Computed values

Within PBEsol, orthorhombic FeCo2Pt5 (Cmmm, no. 65) is found to have a magnetization M of 1.03 Bohr magnetons per atom. cubic ordered Zr0.5Ti0.5Co (Fm-3m, no. 225) (-2.4% biaxial strain in the (111) plane) was studied in PBEsol, where its magnetization M equals 0.00 Bohr magnetons per atom.